Simulation summary

| Formula | Space group | Case | Theory | Result |
|---|---|---|---|---|
| ScPd14Zn | P4/mmm | - | DFT (PBEsol) | ΔH_f -0.30 eV/atom |
| orthorhombic CHf3Sb | Cmcm | (100) surface plane, d_slab = 5.2 Å | DFT (r2SCAN) | mean nearest-neighbor separation 2.356 Å; slab thickness between the outermost nuclei 4.294 Å; closest atom–atom distance 2.161 Å |